1. K2Pt(CN)4Br2 [P21/c]: HSE06 computed least direct gap 3.19 eV, computed band gap with spin-orbit coupling 3.15 eV, computed least direct gap with spin-orbit coupling 3.15 eV
2. Ba3Ga4Al4 [Immm]: r²SCAN mean Bader charge (Ba) 1.19 e, mean Bader charge (Ga) -1.42 e, mean Bader charge (Al) 0.53 e
3. LiTiO2 [Fddd]: r²SCAN+U electrons per atom (filled shells, Ti 3d) 2.2, band centre from the valence band top (filled shells, Ti 3d) -3.85 eV, electrons per atom (filled shells, O 2p) 5.1, band centre from the valence band top (filled shells, O 2p) -5.30 eV
4. V₃SCl₇ [Cm]: HSE06 computed band gap 2.50 eV
5. ZrPd5Si [P4/mmm]: r²SCAN shear modulus 66.2 GPa, Young's modulus 177 GPa, Poisson ratio 0.34, density 9.86 g/cm³, hydrostatic bulk modulus 183 GPa, universal anisotropy index 0.26
6. OsAmBa₂O₆ [Fm-3m]: r²SCAN sunlight absorbed by an opaque piece 80 %, daylight through a 10 nm film 87 %, mean interband ε2 from 800 to 2500 nm 5.2
7. LaYBi2 [R-3m]: r²SCAN+rVV10 interband ε2 (0.5 eV) 1.3, interband ε2 (0.75 eV) 4.5, interband ε2 (1 eV) 13, interband ε2 (1.25 eV) 15, interband ε2 (1.5 eV) 13, interband ε2 (2 eV) 12
8. CdH₂Cl₂ [C2/m]: r²SCAN+rVV10 mean Bader charge (Cd) 1.21 e, mean Bader charge (H) 0.00 e, mean Bader charge (Cl) -0.61 e
9. Sn₃Pd₂NiLa₃ [P-62m]: r²SCAN states at the Fermi level per eV per atom of its element (La 5d) 0.27, states at the Fermi level per eV per atom of its element (La 4f) 0.027, states at the Fermi level per eV per atom of its element (Ni 3d) 0.25, states at the Fermi level per eV per atom of its element (Pd 4d) 0.068, states at the Fermi level per eV per atom of its element (Sn 5s) 0.027, states at the Fermi level per eV per atom of its element (Sn 5p) 0.13
10. PtCu₄O₅ [P2/m]: r²SCAN elastic constant (C11) 183 GPa, elastic constant (C12) 141 GPa, elastic constant (C13) 156 GPa, elastic constant (C22) 385 GPa, elastic constant (C23) 138 GPa, elastic constant (C33) 180 GPa
11. Ru₂NiSr₆O₁₂ [C2/m]: r²SCAN+U quadrupole coupling size (Ru) 8.92 MHz, highest NQR line (Ru) 2.39 MHz
12. ThPoS [Pnma]: r²SCAN+rVV10 shifted to the HSE06 gap refractive index at long wavelengths 3.47, electronic permittivity 12.1, refractive index at 589 nm 4.20, birefringence at long wavelengths 0.109, birefringence at 589 nm 0.181, onset of direct absorption at 1 per μm 1.06 eV
13. LiSr2AtO6 [C2/m]: r²SCAN mean Bader basin volume (Li) 3.1 Å³, mean Bader basin volume (Sr) 16.5 Å³, mean Bader basin volume (At) 10.7 Å³, mean Bader basin volume (O) 14.4 Å³
14. V₄MnCoO₁₂ [P1]: r²SCAN+U formation energy -2.23 eV/atom
15. CaGeBr₄ [C2/m]: r²SCAN + spin-orbit coupling valence spin splitting 0.00 meV, valence spin splitting coefficient α 0.00 eV Å, conduction spin splitting 0.00 meV, conduction spin splitting coefficient α 0.00 eV Å
16. IrAgBa₂O₆ [Fm-3m]: r²SCAN log moment slope with log volume -2.22, hydrostatic bulk modulus 105 GPa
17. LaAgTe2 [P2/m]: r²SCAN+rVV10 gap slope with pressure -94.2 meV/GPa, computed gap slope with log volume 3.60 eV, computed least direct gap slope with log volume 3.98 eV, hydrostatic bulk modulus 38.2 GPa
18. W₃V₂ [P-1]: r²SCAN mean Bader charge (V) 0.73 e, mean Bader charge (W) -0.49 e
19. Ni₉TaSb₂ [P4/mmm]: r²SCAN mean Bader basin volume (Ta) 12.4 Å³, mean Bader basin volume (Ni) 11.5 Å³, mean Bader basin volume (Sb) 16.6 Å³
20. Cr₃Cu₃Li₄Sb₂O₁₆ [Cm]: r²SCAN+U nearest neighbours (Li–O) 1.77 Å, nearest neighbours (Cr–O) 1.89 Å, nearest neighbours (Cu–O) 1.93 Å, nearest neighbours (Sb–O) 1.95 Å
21. CuNiSrSi₂ [I-4m2]: r²SCAN shear modulus 55.5 GPa, Young's modulus 139 GPa, Poisson ratio 0.25, density 5.26 g/cm³, hydrostatic bulk modulus 92.6 GPa, universal anisotropy index 0.35
22. NpCsI₆ [R-3m]: r²SCAN+U electrons per atom (filled shells, Cs 5p) 6.0, band centre from the Fermi level (filled shells, Cs 5p) -7.60 eV, electrons per atom (filled shells, Np 6d) 2.4, electrons per atom (filled shells, Np 5f) 3.9, band centre from the Fermi level (filled shells, Np 5f) -1.39 eV, electrons per atom (filled shells, I 5p) 5.2
23. Hf2CuAu [P4mm]: r²SCAN interband ε2 (3 eV) 21, interband ε2 (5 eV) 8.5
24. PtNi₂W [Pnma]: r²SCAN permittivity at 633 nm (ε1) 14, permittivity at 633 nm (ε2) 40
25. Sc₂Y₆La [P-62m]: r²SCAN plasma frequency 2.00 eV, rms Fermi velocity 1.96 ×10⁵ m/s, resistivity times mean free path 26.8 ×10⁻¹⁶ Ω m², lowest plasma frequency 1.31 eV, highest plasma frequency 2.93 eV, resistivity times mean free path along best axis 13.8 ×10⁻¹⁶ Ω m²
26. GaZr₂P [Cmcm]: r²SCAN mean interband ε2 from 800 to 2500 nm 29
27. Ru₃NiHf₄ [Pmmm]: r²SCAN sizes of spin moments (with spin-orbit coupling, Ni) 0.74 μB
28. Ni₃La₂Si [P6₃/mmc]: r²SCAN formation energy -0.46 eV/atom
29. PuMg₂K₃Cl₉ [P-3m1]: r²SCAN+U magnetic moment 0.40 μB/atom
30. PuULi₂N₄ [I-4m2]: HSE06 computed least direct gap 2.30 eV
31. NpNaRb₂F₆ [C2/m]: r²SCAN+U magnetisation 0.25 T
32. AuCo₂V₂ [P4/mbm]: r²SCAN electrons per atom (filled shells, V 3d) 4.0, band centre from the Fermi level (filled shells, V 3d) -2.19 eV, electrons per atom (filled shells, Co 3d) 7.8, band centre from the Fermi level (filled shells, Co 3d) -2.37 eV, electrons per atom (filled shells, Au 5d) 9.6, band centre from the Fermi level (filled shells, Au 5d) -5.40 eV